compound  symmetry  functional  calculated band-gap energy [eV]
Al$_4$LuY$_3$  No. 229  HSE06  0.0